Crystal & Symmetry & Functional & Result \\
\hline
Cs$_2$KMg$_2$H$_7$ & I4/mmm & r²SCAN & mean Bader basin volume (Cs) 35.8 Å³; mean Bader basin volume (K) 19.6 Å³; mean Bader basin volume (Mg) 6.3 Å³; mean Bader basin volume (H) 13.6 Å³ \\
Sr3BiGaO6 & P21/c & r²SCAN & mean Bader basin volume (Sr) 16.7 Å³; mean Bader basin volume (Bi) 22.6 Å³; mean Bader basin volume (Ga) 7.1 Å³; mean Bader basin volume (O) 14.9 Å³ \\
Zr$_3$SiC & Cmcm & r²SCAN & mean Bader basin volume (Zr) 15.3 Å³; mean Bader basin volume (Si) 25.3 Å³; mean Bader basin volume (C) 14.9 Å³ \\
Zr2IrGe2 & C2/m & r²SCAN & mean Bader basin volume (Zr) 14.8 Å³; mean Bader basin volume (Ir) 22.4 Å³; mean Bader basin volume (Ge) 19.2 Å³ \\
C26H20Mn2N4O12P2 & P-1 & r2SCAN+rVV10 & mean Bader basin volume (N) 14.3 Å³; mean Bader basin volume (H) 5.4 Å³; mean Bader basin volume (Mn) 10.4 Å³; mean Bader basin volume (C) 9.7 Å³; mean Bader basin volume (P) 2.9 Å³; mean Bader basin volume (O) 17.2 Å³ \\
BaLaCuTeSe$_2$ & Pnma & r2SCAN+rVV10 & mean Bader basin volume (Ba) 26.4 Å³; mean Bader basin volume (La) 22.5 Å³; mean Bader basin volume (Cu) 15.2 Å³; mean Bader basin volume (Te) 39.9 Å³; mean Bader basin volume (Se) 31.7 Å³ \\
Cs3BeF5 & I4/mcm & r²SCAN & mean Bader basin volume (Cs) 33.5 Å³; mean Bader basin volume (Be) 1.3 Å³; mean Bader basin volume (F) 16.5 Å³ \\
MnPdTe4 & C2/m & r2SCAN+rVV10 & mean Bader basin volume (Mn) 12.6 Å³; mean Bader basin volume (Pd) 18.1 Å³; mean Bader basin volume (Te) 30.4 Å³ \\
V$_2$B & Fddd & r²SCAN & mean Bader basin volume (V) 10.4 Å³; mean Bader basin volume (B) 10.5 Å³ \\
MgV$_4$GaC$_2$ & P-6m2 & r²SCAN & mean Bader basin volume (Mg) 7.0 Å³; mean Bader basin volume (V) 13.0 Å³; mean Bader basin volume (Ga) 18.0 Å³; mean Bader basin volume (C) 10.9 Å³ \\
K$_3$U$_2$HfS$_6$ & C2/m & r²SCAN & mean Bader basin volume (K) 20.8 Å³; mean Bader basin volume (U) 21.6 Å³; mean Bader basin volume (Hf) 13.6 Å³; mean Bader basin volume (S) 30.7 Å³ \\
Ba$_2$W$_2$N$_5$ & C2/m & r²SCAN & mean Bader basin volume (Ba) 24.8 Å³; mean Bader basin volume (W) 11.7 Å³; mean Bader basin volume (N) 15.7 Å³ \\